Computed values

| Compound | Space group | observed | Theory | Remark | Result |
|---|---|---|---|---|---|
| Ti5W4O12(PO4)7 | P1 | - | r2SCAN+U | - | compression modulus 61 GPa |
| Sr6Sn2O | P21/c | - | HSE | - | computed band-gap energy 0.5 eV |
| orthorhombic GeMgO5Sr2 | Ima2 | - | r²SCAN | - | theoretical density 4.64 g/cm^3; formation energy ΔE_cp relative to the most competing phases 142 meV atom⁻¹; E_coh 5.25 eV atom⁻¹ |
| TiNb2S6 | P63/mcm | - | r2SCAN+rVV10 | the magnetic order is undecided | net magnetic moment μ 0.0 μB/atom |
| orthorhombic FeMn2PbPd2Rh2 | Pmmn | - | r²SCAN | - | mean atomic volume 15 Å^3/atom |
| Co4SbTe7 | P3m1 | - | r2SCAN+rVV10 | - | E_f -0.1 eV atom⁻¹ |
| beta-boron trioxide | Cmc2_1 | B2O3 (phase not stated): band gap 9.0 eV | r²SCAN | - | computed band-gap energy 9.4 eV |
| monoclinic antimony(V) oxide | P2_1 | - | the study of doping limits (r2SCAN, against HSE06's band edges) | - | p-type pinning energy relative to the VBM 1.89 eV; n-type Fermi-level pinning position below the conduction band edge -1.51 eV |